Computed values

1. TlCuSe [P4/nmm]: DFT (r2SCAN) E_f -0.30 eV per atom; vs measured: formation enthalpy = -80.5 kJ/mol (298 K, EMF)
2. Cs2CuB2O5 [Cc]: DFT (r2SCAN) E_f -1.99 eV per atom
3. arsenic(III) chloride [R-3]: r²SCAN+D4 E_f -0.87 eV per atom
4. Rb2KAgF6 [I4/m]: DFT (r2SCAN) E_f -2.34 eV per atom
5. Pd3Zn4 [R-3m]: DFT (r2SCAN) E_f -0.49 eV per atom
6. SrRh3Si2 [Imma]: DFT (r2SCAN) E_f -0.95 eV per atom
7. CaTaS3 [Cmcm]: rev-vdW-DF2 E_f -1.35 eV per atom
8. KPt2Si2 [I4/mmm]: DFT (r2SCAN) E_f -0.51 eV per atom
9. K2IBr [R-3m]: DFT (PBE) E_f -1.63 eV per atom
10. Ti5S8 [P-3m1], no spin: DFT (r2SCAN) E_f -1.60 eV per atom
11. CsScBr4 [I4_1/a]: DFT (PBE) E_f -1.76 eV per atom
12. Li4Ag2Ga [Pmma]: r²SCAN+rVV10 E_f -0.14 eV per atom
13. MnAuSb [F-43m]: DFT (PBE) E_f 0.06 eV per atom
14. NaLiWCl6 [Pmmm]: r²SCAN+rVV10 E_f -1.35 eV per atom
15. LiPdF4 [I4_1md]: DFT (r2SCAN) E_f -2.05 eV per atom
16. BaAlGeH [P3m1]: DFT (PBE) E_f -0.53 eV per atom